r2SCAN gives Mg on Hf's site near the interface of amorphous HfO2 on amorphous InGaZn4O7 (0.7 Å into the amorphous HfO2 from interface 1, at a site bonded to 5 O) (remark: one site in one model; shallow levels aren't counted) a q(EF = E_VBM), a-InGaZn₄O₇ of 2 e and a q at EF = E_CBM of amorphous InGaZn₄O₇ of -2 e. HISS predicts that C replacing O, plus added H, near the interface of an amorphous Al₂O₃ layer on amorphous InGaZn₄O₇ (0.3 Å into the a-Al₂O₃ from interface 1) (remark: one site in one model; shallow levels aren't counted; the passivant doesn't stay bonded at the defect; a nearby site is lower; a lower state of another sort isn't counted; includes a wider rearrangement of the stack) has a q(EF = E_VBM), a-InGaZn₄O₇ of 7 e and a q at EF = E_CBM of amorphous InGaZn₄O₇ of -1 e.